## monoclinic Ga2O3, interstitial Pt atom (Pt_i), most stable configuration on the diffusion path
DFT-r2SCAN results
remark: not checked against measurements
lowest principal value of the force dipole tensor at defect charge q = 0 (positive when it dilates the crystal): 16.0 eV
second-largest principal component of the elastic dipole tensor for charge state 0 (positive if the defect expands the lattice): 21.5 eV
highest principal component of the elastic dipole tensor, P_max (charge state 0, positive for expansion of the host): 27.8 eV